Relaxed structures from a DFT study of Al(CH3CH(CH2)CH3)(dmap) adsorbed on Al/Cu-terminated η2-CuAl(001) (axes b < c < a)

They can include metastable forms and reference structures, such as a clean host or a free molecule. Learned potentials proposed many of the starting structures, and made any amorphous part.

A slab (Al73C9Cu66H21NO), relaxed in rev-vdW-DF2 with the first 96 atoms held:
171
Lattice="12.7364 0 0 -3.9308 11.6078 0 0 0 30" pbc="T T F"
Al 2.988 1.012 6
Al 9.356 1.012 6
Cu 0.957 2.48 6.026
Cu 7.325 2.48 6.026
Al 1.677 4.881 6
Al 8.045 4.881 6
Cu -0.354 6.35 6.026
Cu 6.015 6.35 6.026
Al 0.367 8.75 6
Al 6.735 8.75 6
Cu -1.664 10.219 6.026
Cu 4.704 10.219 6.026
Al 0.236 0.08 6.053
Al 6.604 0.08 6.053
Al -1.074 3.949 6.053
Al 5.294 3.949 6.053
Al -2.385 7.819 6.053
Al 3.984 7.819 6.053
Cu 3.058 3.192 7.314
Cu 9.426 3.192 7.314
Cu 1.748 7.061 7.314
Cu 8.116 7.061 7.314
Cu 0.438 10.931 7.314
Cu 6.806 10.931 7.314
Cu 5.284 1.789 7.399
Cu 11.652 1.789 7.399
Cu 3.973 5.659 7.399
Cu 10.341 5.659 7.399
Cu 2.663 9.528 7.399
Cu 9.031 9.528 7.399
Al 0.909 2.464 8.638
Al 7.277 2.464 8.638
Al -0.401 6.334 8.638
Al 5.967 6.334 8.638
Al -1.711 10.203 8.638
Al 4.657 10.203 8.638
Al 3.487 1.181 8.86
Al 9.855 1.181 8.86
Al 2.177 5.05 8.86
Al 8.545 5.05 8.86
Al 0.866 8.919 8.86
Al 7.235 8.919 8.86
Al 4.754 3.767 9.083
Al 11.123 3.767 9.083
Al 3.444 7.636 9.083
Al 9.812 7.636 9.083
Al 2.134 11.505 9.083
Al 8.502 11.505 9.083
Cu 1.69 0.572 10.321
Cu 8.059 0.572 10.321
Cu 0.38 4.442 10.321
Cu 6.748 4.442 10.321
Cu -0.93 8.311 10.321
Cu 5.438 8.311 10.321
Cu 2.605 3.039 10.406
Cu 8.974 3.039 10.406
Cu 1.295 6.908 10.406
Cu 7.663 6.908 10.406
Cu -0.015 10.777 10.406
Cu 6.353 10.777 10.406
Al 3.986 1.35 11.72
Al 10.354 1.35 11.72
Al 0.37 2.282 11.668
Al 6.738 2.282 11.668
Cu 4.707 3.75 11.694
Cu 11.075 3.75 11.694
Al 2.676 5.219 11.72
Al 9.044 5.219 11.72
Al -0.941 6.151 11.668
Al 5.427 6.151 11.668
Cu 3.397 7.62 11.694
Cu 9.765 7.62 11.694
Al 1.366 9.088 11.72
Al 7.734 9.088 11.72
Al -2.251 10.02 11.668
Al 4.117 10.02 11.668
Cu 2.086 11.489 11.694
Cu 8.455 11.489 11.694
Cu 1.75 0.593 12.982
Cu 8.119 0.593 12.982
Cu 0.44 4.462 12.982
Cu 6.808 4.462 12.982
Cu -0.87 8.331 12.982
Cu 5.498 8.331 12.982
Cu 2.666 3.059 13.067
Cu 9.034 3.059 13.067
Cu 1.355 6.928 13.067
Cu 7.723 6.928 13.067
Cu 0.045 10.798 13.067
Cu 6.413 10.798 13.067
Al 4.659 3.734 14.305
Al 11.028 3.734 14.305
Al 3.349 7.604 14.305
Al 9.717 7.604 14.305
Al 2.039 11.473 14.305
Al 8.407 11.473 14.305
Al 0.853 2.446 14.543
Al 7.223 2.446 14.543
Al -0.459 6.311 14.538
Al -1.766 10.182 14.542
Al 4.582 10.175 14.536
Al 5.963 6.334 14.641
Al 7.181 8.949 14.742
Al 3.428 1.16 14.767
Al 9.791 1.154 14.781
Al 2.123 5.033 14.76
Al 8.524 4.995 14.752
Al 0.819 8.902 14.759
Cu 7.591 0.417 16.15
Cu 5.44 1.839 16.067
Cu 11.805 1.841 16.069
Cu 6.289 4.297 16.136
Cu 10.507 5.712 16.076
Cu 4.098 5.758 16.093
Cu 4.986 8.143 16.134
Cu 2.829 9.54 16.111
Cu 9.195 9.578 16.07
Cu 1.225 0.415 16.161
Cu -0.081 4.284 16.161
Cu -1.399 8.146 16.163
Al 3.993 3.518 17.107
Al 9.012 7.356 17.142
Al 1.381 11.243 17.144
Al 7.742 11.242 17.146
Al 10.367 3.509 17.153
Cu 7.08 8.86 17.23
Cu 3.331 1.125 17.282
Cu 9.695 1.127 17.3
Al 1.339 2.613 17.312
Al 7.692 2.614 17.312
Cu 2.032 5.003 17.271
Cu 8.394 4.985 17.258
Al 0.094 6.499 17.265
Cu 0.713 8.869 17.259
Al -1.288 10.342 17.306
Al 5.078 10.34 17.27
Al 2.786 7.434 17.507
Al 6.342 6.426 17.586
H 5.105 3.184 19.331
O 3.367 7.43 19.317
Al 4.808 6.257 19.63
H 1.046 8.843 19.795
H 5.676 9.203 19.824
H 3.454 9.416 19.901
H 3.118 4.461 20.204
C 3.112 8.446 20.317
C 4.976 3.363 20.424
H 7.113 8.365 20.422
H 3.298 1.974 20.527
H 6.924 4.357 20.531
C 4.138 4.64 20.601
C 1.638 8.535 20.671
C 6.122 8.738 20.713
H 4.88 1.21 20.813
H 6.989 2.609 20.836
C 4.285 2.122 20.992
C 6.386 3.516 21.001
H 1.266 7.558 21.015
N 5.29 7.606 21.182
H 1.483 9.282 21.465
H 6.225 9.494 21.512
C 3.93 8.073 21.555
H 3.992 4.822 21.686
H 6.934 6.583 22.019
H 4.138 2.229 22.081
H 6.341 3.696 22.09
H 3.431 7.238 22.073
C 5.96 6.975 22.339
H 3.99 8.93 22.252
H 5.351 6.146 22.717
H 6.115 7.715 23.143

A slab (Al73C9Cu66H21NO), relaxed in rev-vdW-DF2 with the first 96 atoms held:
171
Lattice="12.7364 0 0 -3.9308 11.6078 0 0 0 30" pbc="T T F"
Al 2.988 1.012 6
Al 9.356 1.012 6
Cu 0.957 2.48 6.026
Cu 7.325 2.48 6.026
Al 1.677 4.881 6
Al 8.045 4.881 6
Cu -0.354 6.35 6.026
Cu 6.015 6.35 6.026
Al 0.367 8.75 6
Al 6.735 8.75 6
Cu -1.664 10.219 6.026
Cu 4.704 10.219 6.026
Al 0.236 0.08 6.053
Al 6.604 0.08 6.053
Al -1.074 3.949 6.053
Al 5.294 3.949 6.053
Al -2.385 7.819 6.053
Al 3.984 7.819 6.053
Cu 3.058 3.192 7.314
Cu 9.426 3.192 7.314
Cu 1.748 7.061 7.314
Cu 8.116 7.061 7.314
Cu 0.438 10.931 7.314
Cu 6.806 10.931 7.314
Cu 5.284 1.789 7.399
Cu 11.652 1.789 7.399
Cu 3.973 5.659 7.399
Cu 10.341 5.659 7.399
Cu 2.663 9.528 7.399
Cu 9.031 9.528 7.399
Al 0.909 2.464 8.638
Al 7.277 2.464 8.638
Al -0.401 6.334 8.638
Al 5.967 6.334 8.638
Al -1.711 10.203 8.638
Al 4.657 10.203 8.638
Al 3.487 1.181 8.86
Al 9.855 1.181 8.86
Al 2.177 5.05 8.86
Al 8.545 5.05 8.86
Al 0.866 8.919 8.86
Al 7.235 8.919 8.86
Al 4.754 3.767 9.083
Al 11.123 3.767 9.083
Al 3.444 7.636 9.083
Al 9.812 7.636 9.083
Al 2.134 11.505 9.083
Al 8.502 11.505 9.083
Cu 1.69 0.572 10.321
Cu 8.059 0.572 10.321
Cu 0.38 4.442 10.321
Cu 6.748 4.442 10.321
Cu -0.93 8.311 10.321
Cu 5.438 8.311 10.321
Cu 2.605 3.039 10.406
Cu 8.974 3.039 10.406
Cu 1.295 6.908 10.406
Cu 7.663 6.908 10.406
Cu -0.015 10.777 10.406
Cu 6.353 10.777 10.406
Al 3.986 1.35 11.72
Al 10.354 1.35 11.72
Al 0.37 2.282 11.668
Al 6.738 2.282 11.668
Cu 4.707 3.75 11.694
Cu 11.075 3.75 11.694
Al 2.676 5.219 11.72
Al 9.044 5.219 11.72
Al -0.941 6.151 11.668
Al 5.427 6.151 11.668
Cu 3.397 7.62 11.694
Cu 9.765 7.62 11.694
Al 1.366 9.088 11.72
Al 7.734 9.088 11.72
Al -2.251 10.02 11.668
Al 4.117 10.02 11.668
Cu 2.086 11.489 11.694
Cu 8.455 11.489 11.694
Cu 1.75 0.593 12.982
Cu 8.119 0.593 12.982
Cu 0.44 4.462 12.982
Cu 6.808 4.462 12.982
Cu -0.87 8.331 12.982
Cu 5.498 8.331 12.982
Cu 2.666 3.059 13.067
Cu 9.034 3.059 13.067
Cu 1.355 6.928 13.067
Cu 7.723 6.928 13.067
Cu 0.045 10.798 13.067
Cu 6.413 10.798 13.067
Al 4.659 3.734 14.305
Al 11.028 3.734 14.305
Al 3.349 7.604 14.305
Al 9.717 7.604 14.305
Al 2.039 11.473 14.305
Al 8.407 11.473 14.305
Al -0.485 6.29 14.507
Al 5.908 6.312 14.548
Al 0.855 2.438 14.555
Al 7.221 2.44 14.552
Al -1.754 10.206 14.574
Al 4.601 10.182 14.551
Al 3.424 1.189 14.751
Al 9.781 1.158 14.787
Al 2.104 5.035 14.784
Al 8.484 5.03 14.773
Al 0.805 8.859 14.816
Al 7.173 8.899 14.78
Cu 5.433 1.84 16.076
Cu 11.795 1.841 16.074
Cu 4.124 5.704 16.077
Cu 10.501 5.714 16.081
Cu 2.817 9.561 16.053
Cu 9.193 9.581 16.09
Cu 1.202 0.398 16.2
Cu 7.568 0.399 16.195
Cu -0.089 4.272 16.173
Cu 6.276 4.279 16.166
Cu 4.967 8.145 16.175
Cu -1.397 8.18 16.155
Al 1.265 11.194 17.038
Al 3.982 3.495 17.148
Al 10.346 3.5 17.149
Al 9.028 7.369 17.121
Al 7.711 11.239 17.132
Cu 3.304 1.119 17.245
Al 0.058 6.486 17.238
Al 2.715 7.379 17.209
Cu 9.679 1.122 17.309
Al 1.325 2.603 17.33
Al 7.683 2.601 17.334
Cu 2.022 4.995 17.306
Cu 8.38 4.988 17.287
Al 6.381 6.468 17.328
Cu 7.068 8.86 17.296
Al 5.064 10.334 17.335
Cu 0.732 8.845 17.375
Al -1.393 10.334 17.509
H -1.207 6.142 19.248
O -1.545 9.994 19.379
Al -0.024 8.899 19.622
H 4.548 0.39 19.652
H 2.38 0.387 19.909
H 9.795 7.75 20.038
H 8.844 11.22 19.962
H 2.188 11.259 20.063
H 9.232 6.064 20.177
C -1.335 6.292 20.349
C -1.784 11.017 20.377
C 1.211 11.561 20.468
H 10.868 4.186 20.606
C 9.97 6.79 20.553
H -0.125 4.528 20.771
C -0.309 7.329 20.834
C -3.235 11.007 20.818
H 0.683 6.842 20.922
C -1.134 4.915 20.986
N 0.527 10.374 21.035
H 9.224 10.025 21.23
H 5.292 0.715 21.253
C -0.826 10.744 21.54
H 0.517 0.174 21.581
H 9.773 6.951 21.628
H 2.332 9.514 21.713
H -0.59 7.621 21.866
H -1.251 4.977 22.082
C 1.367 9.834 22.13
H -1.2 9.891 22.13
H 3.171 0.017 22.205
H 0.874 8.972 22.593
H 1.547 10.61 22.893

A slab (Al73C9Cu66H21NO), relaxed in rev-vdW-DF2 with the first 96 atoms held:
171
Lattice="12.7364 0 0 -3.9308 11.6078 0 0 0 30" pbc="T T F"
Al 2.988 1.012 6
Al 9.356 1.012 6
Cu 0.957 2.48 6.026
Cu 7.325 2.48 6.026
Al 1.677 4.881 6
Al 8.045 4.881 6
Cu -0.354 6.35 6.026
Cu 6.015 6.35 6.026
Al 0.367 8.75 6
Al 6.735 8.75 6
Cu -1.664 10.219 6.026
Cu 4.704 10.219 6.026
Al 0.236 0.08 6.053
Al 6.604 0.08 6.053
Al -1.074 3.949 6.053
Al 5.294 3.949 6.053
Al -2.385 7.819 6.053
Al 3.984 7.819 6.053
Cu 3.058 3.192 7.314
Cu 9.426 3.192 7.314
Cu 1.748 7.061 7.314
Cu 8.116 7.061 7.314
Cu 0.438 10.931 7.314
Cu 6.806 10.931 7.314
Cu 5.284 1.789 7.399
Cu 11.652 1.789 7.399
Cu 3.973 5.659 7.399
Cu 10.341 5.659 7.399
Cu 2.663 9.528 7.399
Cu 9.031 9.528 7.399
Al 0.909 2.464 8.638
Al 7.277 2.464 8.638
Al -0.401 6.334 8.638
Al 5.967 6.334 8.638
Al -1.711 10.203 8.638
Al 4.657 10.203 8.638
Al 3.487 1.181 8.86
Al 9.855 1.181 8.86
Al 2.177 5.05 8.86
Al 8.545 5.05 8.86
Al 0.866 8.919 8.86
Al 7.235 8.919 8.86
Al 4.754 3.767 9.083
Al 11.123 3.767 9.083
Al 3.444 7.636 9.083
Al 9.812 7.636 9.083
Al 2.134 11.505 9.083
Al 8.502 11.505 9.083
Cu 1.69 0.572 10.321
Cu 8.059 0.572 10.321
Cu 0.38 4.442 10.321
Cu 6.748 4.442 10.321
Cu -0.93 8.311 10.321
Cu 5.438 8.311 10.321
Cu 2.605 3.039 10.406
Cu 8.974 3.039 10.406
Cu 1.295 6.908 10.406
Cu 7.663 6.908 10.406
Cu -0.015 10.777 10.406
Cu 6.353 10.777 10.406
Al 3.986 1.35 11.72
Al 10.354 1.35 11.72
Al 0.37 2.282 11.668
Al 6.738 2.282 11.668
Cu 4.707 3.75 11.694
Cu 11.075 3.75 11.694
Al 2.676 5.219 11.72
Al 9.044 5.219 11.72
Al -0.941 6.151 11.668
Al 5.427 6.151 11.668
Cu 3.397 7.62 11.694
Cu 9.765 7.62 11.694
Al 1.366 9.088 11.72
Al 7.734 9.088 11.72
Al -2.251 10.02 11.668
Al 4.117 10.02 11.668
Cu 2.086 11.489 11.694
Cu 8.455 11.489 11.694
Cu 1.75 0.593 12.982
Cu 8.119 0.593 12.982
Cu 0.44 4.462 12.982
Cu 6.808 4.462 12.982
Cu -0.87 8.331 12.982
Cu 5.498 8.331 12.982
Cu 2.666 3.059 13.067
Cu 9.034 3.059 13.067
Cu 1.355 6.928 13.067
Cu 7.723 6.928 13.067
Cu 0.045 10.798 13.067
Cu 6.413 10.798 13.067
Al 4.659 3.734 14.305
Al 11.028 3.734 14.305
Al 3.349 7.604 14.305
Al 9.717 7.604 14.305
Al 2.039 11.473 14.305
Al 8.407 11.473 14.305
Al -1.771 10.182 14.543
Al 4.565 10.16 14.497
Al 0.85 2.442 14.554
Al 7.233 2.462 14.565
Al -0.456 6.311 14.551
Al 5.914 6.312 14.551
Al 9.791 1.114 14.829
Al 3.425 1.159 14.778
Al 2.104 5.026 14.786
Al 8.485 5.059 14.752
Al 0.807 8.903 14.78
Al 7.168 8.906 14.772
Cu 5.444 1.842 16.077
Cu 11.8 1.824 16.07
Cu 4.117 5.712 16.073
Cu 10.496 5.71 16.073
Cu 2.829 9.588 16.092
Cu 9.188 9.575 16.073
Cu 1.222 0.409 16.176
Cu 7.588 0.447 16.155
Cu -0.108 4.269 16.195
Cu 6.267 4.282 16.174
Cu 4.974 8.139 16.162
Cu -1.393 8.152 16.165
Al 3.967 3.501 17.122
Al 10.264 3.463 17.063
Al 2.671 7.371 17.149
Al 9.054 7.37 17.151
Al 5.131 10.354 17.207
Al 1.37 11.247 17.154
Al 7.779 11.247 17.211
Cu 3.327 1.123 17.295
Al 1.321 2.597 17.336
Cu 2.005 4.992 17.308
Cu 8.373 5.001 17.253
Al 0.01 6.474 17.332
Al 6.389 6.474 17.328
Cu 0.71 8.865 17.298
Cu 7.092 8.86 17.283
Al -1.287 10.341 17.322
Cu 9.713 1.097 17.404
Al 7.597 2.63 17.471
O 7.333 2.273 19.306
H 4.537 9.436 19.336
Al 8.668 0.959 19.55
H 5.177 3.867 19.833
H 9.743 3.902 19.799
H 7.597 4.227 19.934
H 2.813 11.087 20.124
H 11.153 2.901 20.228
C 7.191 3.276 20.337
C 4.41 9.661 20.422
H 2.476 8.65 20.459
C 3.841 11.078 20.547
C 10.222 3.338 20.612
H 6.507 10.251 20.607
C 5.731 3.471 20.698
H 3.857 7.576 20.806
H 6.214 8.528 20.909
H 5.274 2.515 20.994
C 3.455 8.592 20.96
N 9.329 2.25 21.082
C 5.795 9.536 21.054
H 10.449 4.026 21.445
C 8.021 2.806 21.534
H 5.627 4.194 21.522
H 3.7 11.313 21.622
H 10.936 1.092 21.809
H 3.29 8.732 22.043
H 7.485 1.998 22.057
H 5.746 9.731 22.14
C 10.001 1.53 22.186
H 8.182 3.636 22.247
H 9.355 0.725 22.555
H 10.237 2.223 23.011
